Computed values

* VLiF4 (Cmmm): PBEsol+SOC magnetic moment 0.33 μB per atom
* Al6Ni2Co3Rh(001) surface (C2/m), 6.1 Å film: GGA-PBEsol magnetic moment 0.01 μB per atom
* samarium oxysulfide (P-3m1): TM magnetic moment 2.00 μB per atom
* Ti2Pt3Zn (C2/m), (100) surface, 12.3 Å film: HSE magnetic moment 0.12 μB per atom
* TiTl2LiCl6(10-10) surface (P-3m1), 11.9 Å film: GGA-PBEsol magnetic moment 0.10 μB per atom
* Cr2TiTe6 (C2/m): HISS magnetic moment 0.60 μB per atom
* VScAsPO8 (Cm): revPBE0 magnetic moment 0.17 μB per atom
* GdPtSi, (110) film, about 7 Å thick, with Au for the outermost Pt: r²SCAN magnetic moment 2.45 μB per atom
* Mn2CaNP, film with its surfaces parallel to the (100) planes, about 7 Å thick (on the ordered crystal's own axes), with Fe for the outermost Mn: GGA-PBEsol magnetic moment 0.33 μB per atom
* Na3CoO2 (P42/mnm), (100) surface, 13.9 Å film: r²SCAN magnetic moment 0.33 μB per atom
* Co3Ti(100) surface (I4/mmm), 7.1 Å film: GGA-PBEsol magnetic moment 0.70 μB per atom
* Co2In3 (P-3m1), (0001) surface, 10.5 Å film: r²SCAN magnetic moment 0.46 μB per atom